acetic acid adsorbed on fluorinated wurtzite ZnO(10-10), with 11.9 F per nm² (coverage 0.75 per nm², intact) was studied in r²SCAN+rVV10 (remark: the surface is metastable, as it has a lower form), where its min. d(O–Zn), adsorbate O to surface Zn equals 2.12 angstrom, its H-bond distance (shortest), adsorbate O-H donor, H···O acceptor equals 1.39 angstrom, its maximum change in O–H bond length upon adsorption equals 0.111 angstrom, its maximum change in C–O bond length upon adsorption equals -0.077 angstrom and its largest Δr(C–C) upon adsorption equals -0.014 angstrom. gaseous Mo((CH3)3CN)2Cl2 (10 Pa in 100 Pa of N2) was studied in unimolecular rate theory on r²SCAN-D4//PBE0-D3(BJ) (remark: the same calculation in ωB97M-V missed its lab check on main-group rates), where its log k upper limit (base 10, k in s⁻¹) for total one-step unimolecular decomposition at 100 °C equals -12.2, its log k upper limit (base 10, k in s⁻¹) for total one-step unimolecular decomposition at 200 °C equals -5.4, its log k upper limit (base 10, k in s⁻¹) for total one-step unimolecular decomposition at 300 °C equals -0.9, its log k upper limit (base 10, k in s⁻¹) for total one-step unimolecular decomposition at 400 °C equals 2.2 and its temperature where the upper bound to the summed rate of one-step unimolecular decomposition pathways equals 0.01 s⁻¹ equals 275 °C. Within r²SCAN+rVV10, the etch step (*Si)GeH2F + HF(g) + H2O(g) → *SiH + GeH2F2(g) + H2O(g) (HF breaking the last Ge-Si back bond, with H2O as the proton's relay) on Si(111) with a monolayer of H (one on each outermost Si atom) (1.15 nm² cell) (remark: its k-points omit Γ, so the gap may be too wide) is found to have a pre-reaction highest occupied energy level of the slab with respect to vacuum of -5.24 eV, a pre-reaction lowest unoccupied energy level of the slab with respect to vacuum of -3.81 eV and a highest occupied orbital energy ε_HOMO of the slab relative to E_vac (post-step, any volatile product removed) of -5.05 eV. an N vacancy near the interface of Si3N4 on the polar faces of Al0.25Ga0.75N (3.4 Å into the amorphous Si3N4 from interface 1, the metal face, (0001), of Al0.25Ga0.75N against Si3N4, at a site bonded to 3 Si, Fermi level at the VBM of Al0.25Ga0.75N, against N2 molecules) was studied in HISS (remark: one site in one model; not checked against measurements), where its formation energy for a defect charge of +1 equals 2.51 eV. Within r²SCAN-D4//ωB97X-D3(BJ), e + CHF=CF → H + C₂F₂+ + 2e (dissociative ionization, gas phase) (parent molecule: 1,2-difluorovinyl radical) (remark: not checked against measurements) is found to have a reaction threshold energy from thermochemistry at 0 K of 13.66 eV. gaseous Si(GeH3)Cl3⁻ (doublet, anion of: trichloro(germyl)silane) was studied in ωB97X-D3(BJ), where its lowest Hirshfeld spin population on a single Cl atom equals 0.05 and its highest Hirshfeld-partitioned spin population at a single Cl center equals 0.17. Within ωB97M-V//ωB97X-D3(BJ), the unimolecular dissociation pathway Si(SH)₃⁻ → SH⁻ + Si(SH)₂ in vacuum (remark: not checked against measurements) is found to have a dissociation energy at 0 K of 1.91 eV. the Sb adatom on freestanding monolayer β-antimonene was studied in rev-vdW-DF2 (remark: depends on the cell's size; not checked against measurements), where its binding energy of the free neutral atom to the sheet (positive if bound) equals 1.64 eV. the gas-phase reaction e + Hf(CF₃)Cl₃ → CF₃⁺ + HfCl₃ + 2e was studied in r²SCAN-D4//ωB97X-D3(BJ) (remark: not checked against measurements), where its reaction threshold energy from thermochemistry at 0 K equals 12.10 eV. Within HSE, interstitial Ta in β-Si3N4 [P63/m] (remark: a lower state may be missing; this method missed its lab check on levels) is found to have a 0–0 transition energy for hole capture starting from charge state +1 of 3.13 eV, a lattice relaxation energy for hole capture by the +1 charge state of 0.62 eV, an average phonon energy ⟨ħω⟩ for hole trapping at a defect of charge +1 of 87 meV, a lower-bound Huang-Rhys factor for capture of a hole by the defect with charge +1 of 7.1, a classical barrier ΔEb for non-radiative hole capture in the +1 charge state of 2.52 eV and a vertical emission energy for radiative hole capture by the +1 state of 2.50 eV. The ligand transfer F* + Si(CH3)4 → CH3* + SiF(CH3)3, which hands CH3 to a top Zr atom (originally bonded to 6 F) on β-ZrF₄(100) surface (1.54 nm² cell) was studied in RPBE//r²SCAN+rVV10 (remark: r2SCAN+rVV10 missed its lab check on barriers; a lower path may exist), where its activation energy Ea, referenced to the adsorbed state equals 1.72 eV, its ETS − E_separated reactants equals 2.21 eV, its reverse activation barrier relative to the adsorbed products equals 1.07 eV and its Ea,overall (largest rise from any state to a later one, incl. desorption) equals 2.21 eV. Within rev-vdW-DF2, an adlayer of tmeda on Co(0001) (0.85 nm² cell, tmeda: tetramethylethylenediamine) (remark: not checked against measurements) is found to have a ΔE_ads per adsorbate (mean, 1.2 nm^-2, negative = exothermic) of -1.45 eV and a ΔE_ads per adsorbate (mean, 2.4 nm^-2, negative = exothermic) of -1.04 eV. Within ωB97M-V//ωB97X-D3(BJ), gaseous Mo(O2CH)⁻ (septet, anion of: (formato)molybdenum) (remark: a ground state's spin is unsure) is found to have an Eel(quintet) − Eel(septet) of 0.01 eV. Within r²SCAN-D4//ωB97X-D3(BJ), gaseous Rh(OMe)3 (name: trimethoxorhodium) is found to have an electronic energy difference (triplet minus singlet) of 0.31 eV. RhAl(110)/SiO₂(0001) coincidence interface (α-quartz, O-terminated), Rh on Al site (substituting for Al 1.0 Å from the interface plane, one antisite atom per 1.25 nm², matched at 10:6 surface cells, rotated by 0°, SiO2 strained by 0.9% and -1.1%) was studied in r²SCAN (remark: not checked against measurements; an idealized interface, with no sites tried inside the SiO2; the partner has distorted), where its energy change on moving the solute from a substitutional site in bulk RhAl to the segregation site equals 0.33 eV. adsorbed Pd atom (Pd_ad) on free-standing monolayer 1T-PtSe₂ was studied in dielectric-dependent range-separated hybrid r²SCAN, where its q at EF = E_VBM + Eg/2 equals 0.00 e, its largest stable q (signed) equals 1 e and its most negative stable charge state equals -1 e.